First-principles data

According to DFT (r2SCAN), Hf$_2$CaSrO$_6$ (Imm2, #44) has an electronic permittivity of 4.08, a refractive index of 2.02, a birefringence of 0.010, a reflectance below the gap of 0.114, an electronic polarisability of 16.0 Å³ per formula unit and a highest polar longitudinal frequency of 817 cm-1.

At the DFT (r2SCAN) level, PtPbF$_6$ (R$\bar{3}$m, #166) (remark: has imaginary modes) shows a most imaginary phonon frequency of -65 cm-1 and a highest phonon frequency of 629 cm-1.

At the DFT (r2SCAN) level, Zn3P2S8 (P-4n2) (at 600 K) shows a lattice thermal conductivity within one 100 nm grain (a) of 1.3 W/(m K), a lattice thermal conductivity within one 100 nm grain (b) of 1.3 W/(m K) and a lattice thermal conductivity within one 100 nm grain (c) of 1.8 W/(m K).

As measured, InNaCs2F6 (Fm-3m) has a density of 4.87 g/cm³ (K2NaCrF6 type, X-ray density). At the DFT (r2SCAN) level, InNaCs$_2$F$_6$ (Fm$\bar{3}$m, #225) shows an energy above hull of 0.0 meV/atom, a cohesive energy of 4.03 eV/atom and a density of 4.90 g/cm³.

At the DFT (r2SCAN) level, Zr$_3$Ba$_2$O$_8$ (C2/m, #12) shows an energy of formation of -3.54 eV/atom.

At the r²SCAN+U level, Mn$_2$O$_3$F (Amm2, #38) (for T = 300 K) shows a frequency below which heat is carried (50%) of 117 cm-1 and a frequency below which heat is carried (90%) of 264 cm-1.

At the DFT (r2SCAN) level, Tb$_2$O$_2$S (P$\bar{3}$m1, #164) (for T = 600 K) shows a frequency below which heat is carried (50%) of 71 cm-1 and a frequency below which heat is carried (90%) of 151 cm-1.

At the DFT (r2SCAN) level, TbS$_2$ (P2$_1$/c, #14) (for T = 300 K) shows a lattice thermal conductivity within one 100 nm grain (a) of 1.9 W/(m K), a lattice thermal conductivity within one 100 nm grain (b) of 2.3 W/(m K) and a lattice thermal conductivity within one 100 nm grain (c) of 2.1 W/(m K).